Calculated properties

SrY2Te4 (P2/m) by r2SCAN+rVV10 → volume 36.4 Å³/atom